formula	space group	functional	result
KAg3Nb4O12	Pm, no. 6	r2SCAN	density 6.16 g/cc; energy relative to competing phases 19 meV/atom; cohesive energy 5.71 eV/atom
NaNiCu3As2	R3m, no. 160	r2SCAN	density 6.33 g/cc; energy relative to competing phases 51 meV/atom; cohesive energy 3.50 eV/atom; DOS(EF) 0.39 per eV per atom